Simulation summary

At the r2SCAN+rVV10 level, a substrate-free ZrO2 film 5 cation layers thick, cut parallel to the (111) plane of the non-polar Pbcn crystal (HF adsorbed on both surfaces at 1 per 48 Å² each, indexed to lattice parameters 5.0, 5.6 and 5.2 Å) (remark: not checked against measurements; the Pbcn crystal isn't quite a minimum; it may have no barrier to the lower form; sensitive to the arrangement of H; only metastable) shows a spacing between cation layers 1 and 2 (counted from the face with the higher vacuum level) of 2.851 Å, a spacing between cation layers 2 and 3 (counted from the face with the higher vacuum level) of 2.903 Å, a spacing between cation layers 3 and 4 (counted from the face with the higher vacuum level) of 2.963 Å and a spacing between cation layers 4 and 5 (counted from the face with the higher vacuum level) of 3.077 Å.